breithauptite (NiSb) (P63/mmc), +1% biaxial strain in the (0001) plane by r2SCAN → N(E) within ~0.2 eV of EF 0.491 states/eV per atom, Fermi-surface average of vF 6.231 10⁵ m/s, strain energy per atom 2.506 meV per atom, ⟨σ∥⟩ (tension positive) 2.151 GPa
AlVGe2 (R3m), at 5 GPa by TPSS (remark: doubtful) → N(E) within ~0.2 eV of EF 0.643 states/eV per atom
NiCu2Zn (P4/mmm), +2% biaxial strain in the (001) plane by RPBE → N(E) within ~0.2 eV of EF 0.309 states/eV per atom, Fermi-surface average of vF 6.142 10⁵ m/s, strain energy per atom 4.340 meV per atom, ⟨σ∥⟩ (tension positive) 2.748 GPa
Zr2CN (R-3m), -1.5% biaxial strain in the (0001) plane by PBE+SOC → N(E) within ~0.2 eV of EF 0.248 states/eV per atom, Fermi-surface average of vF 8.066 10⁵ m/s
FeCo2Pd (P4mm), +3.6% biaxial strain in the (110) plane by r2SCAN → N(E) within ~0.2 eV of EF 0.776 states/eV per atom, Fermi-surface average of vF 3.582 10⁵ m/s, spin polarization near the Fermi level -66.66 %, maximum spin magnetic moment on a single atom 3.264 μB
MgGeN2 (magnesium germanium nitride) (P-6m2) by rev-vdW-DF2 → N(E) within ~0.2 eV of EF 0.871 states/eV per atom
MnCoPd3Ni3 (P4mm) by PBE → N(E) within ~0.2 eV of EF 1.095 states/eV per atom, spin polarization near the Fermi level -64.79 %, maximum spin magnetic moment on a single atom 3.585 μB
SnCSi6 (R3m) by LAK (remark: doubtful) → N(E) within ~0.2 eV of EF 0.033 states/eV per atom